Compound & Symmetry & Theory & Result \\
\hline
Mg14MnSn & Amm2 & r²SCAN & volume per atom 22.0 A^3/atom \\
rhombohedral PbSiF$_6$ (lead fluorosilicate) & R$\bar{3}$m & r²SCAN & first-neighbor distance r(Si–F) 1.69 Å; first-neighbor distance r(Pb–F) 2.71 Å \\
tetragonal Fe$_5$RhPd$_4$ & P4/mmm & r²SCAN & J$_s$ 1.55 T; spin polarisation P(E$_F$) -64 % \\
cubic Ba$_2$LuReO$_6$ & Fm$\bar{3}$m & r²SCAN & wavelength of the dip in R(λ) 690 nm; R at the reflectance dip 3 % \\
orthorhombic Sr$_2$SnS$_4$ & Ama2 & GW (G0W0 from r2SCAN) & theoretical minimum direct band gap 4.20 eV; VBM quasiparticle weight Z 0.77; quasi-particle pole strength at the conduction band bottom 0.80; theoretical band gap with SOC 4.17 eV; theoretical direct gap E$_g$,dir with spin-orbit coupling included 4.17 eV \\
monoclinic LiAsSeS & Pm & r²SCAN & energy above the convex hull 0.0 meV atom⁻¹; cohesive energy 3.16 eV per atom; density 3.84 g cm⁻³ \\
rhombohedral Cs$_4$AmO$_6$ & R$\bar{3}$c & r²SCAN & total magnetic moment per atom 0.09 μB per atom \\
triclinic PbPt$_2$O$_4$ & P$\bar{1}$ & HSE06 & theoretical energy band gap 0.00 eV \\